{"compound": "PdAuSn2", "space_group": "P-3m1", "method": "DFT (r2SCAN)", "formation energy [eV/atom]": -0.33}
{"compound": "ScInP2S6", "space_group": "P21", "method": "HSE06+D3", "computed band gap [eV]": 1.51}
{"compound": "(101) RhPdAs surface", "space_group": "Pnma", "method": "r2SCAN+rVV10", "surface energy [J/m2]": 1.62}
{"compound": "(100) ScF3 surface", "space_group": "Pm-3m", "method": "DFT (r2SCAN)", "ionization potential [eV]": 10.04}